Simulation summary

[r2SCAN+D3(BJ)] Al4GaP3As2 (Cm), neutral As vacancy (next to 3 Al and 1 Ga), 30-atom cell: total spin magnetic moment of the cell = 1 μ_B, maximum spin magnetic moment on a single atom = 0.165 μ_B